DFT results

r²SCAN run on Bi2SrLi4 (11-20) surface (space group R-3m, #166), 11.9 Å film finished: theoretical band-gap energy = 1.05 eV
SCAN run on TiAg4Te4 (space group I-42m, #121) finished: theoretical band-gap energy = 1.10 eV
GGA-PBEsol run on Ga4CoIrSc2 (010) surface (space group Amm2, #38), 6.1 Å film finished: theoretical band-gap energy = 0.00 eV
r²SCAN run on AgY3Mg2 (space group P4/mmm, #123) finished: theoretical band-gap energy = 0.00 eV